Q: What does transition-state theory on HSE06-D3(BJ)//r2SCAN+rVV10 give for the reaction O-WF5* + HCOOH → O-WF4(O2CH)* + HF (co-reactant's ligand exchange; following O-H* + WF6 → O-WF5* + HF; the grafted W is bonded to one O of the surface) on α-cristobalite SiO2(101) with 4.9 single silanols per nm² (1.63 nm² cell) (remark: r2SCAN+rVV10 missed its lab check on barriers; a higher saddle may lie on the way; the products lie above the transition state)?
A: The log10 of the rate constant of crossing the barrier in s⁻¹ (from the adsorbed state, 300 °C) is 2.3 and the log10 of the rate constant of crossing the barrier in s⁻¹ (from the adsorbed state, 400 °C) is 3.7.

Q: What does transition-state theory on rev-vdW-DF2//r2SCAN+rVV10 give for the etch step *RuO + *Cl → RuOCl(g) (the Ru is an adatom, and takes Cl from the terrace) on Ru(10-10) with 1.1 Cl per nm² on its terrace (0.92 nm² cell) (remark: not checked against measurements; its electronic state is in doubt; r2SCAN+rVV10's magnetism here may be an artefact; the products lie above the transition state; the saddle may be that of another motion)?
A: The log10 of the rate constant of crossing the barrier in s⁻¹ (25 °C) is 5.1, the log10 of the rate constant of crossing the barrier in s⁻¹ (250 °C) is 8.4 and the log10 of the rate constant of crossing the barrier in s⁻¹ (600 °C) is 10.1.

Task: estimate the transition-state theory on rev-vdW-DF2//r2SCAN+rVV10 result for the reaction N-Ti(NMe2)3* + N2H4 → N-Ti(NMe2)2(NHNH2)* + HNMe2 (co-reactant's ligand exchange; following N-H* + Ti(NMe2)4 → N-Ti(NMe2)3* + HNMe2; the grafted Ti is bonded to one NH of the surface) on β-Si$_3$N$_4$(0001) terminated with 6.0 NH$_2$ and 6.0 NH groups per nm² (periodic cell with a 1.50 nm² cross section) (remark: r2SCAN+rVV10 missed its lab check on barriers).
Answer: log10 of the rate constant of crossing the barrier in s⁻¹ (from the adsorbed state, 300 °C) 6.2 and log10 of the rate constant of crossing the barrier in s⁻¹ (from the adsorbed state, 400 °C) 7.3

Task: estimate the transition-state theory on RPBE//r2SCAN+rVV10 result for the etch step (*Ge)SiHF2 → *GeH + SiF2(g) (SiF2 leaving) on hydrogen-terminated germanium (111) with one Ge-H bond per top-layer atom (periodic slab with a lateral area of 1.25 nm²) (remark: r2SCAN+rVV10 missed its lab check on barriers).
Answer: log10 of the rate constant of crossing the barrier in s⁻¹ (25 °C) -24.2, log10 of the rate constant of crossing the barrier in s⁻¹ (250 °C) -8.2 and log10 of the rate constant of crossing the barrier in s⁻¹ (600 °C) 0.4